{"compound": "Sc2TiRh5B2", "space_group": "P4/mbm", "system": "La substituting for Sc, 1 in 8", "method": "SOGGA", "remark": "doubtful: it includes the strain energy of another functional's geometry", "ΔE_sub [eV]": 1.87}